formula  case  functional  calculated bandgap energy [eV]
L11 PtCu  -0.5% uniaxial strain along [11-20]  AM05  0.00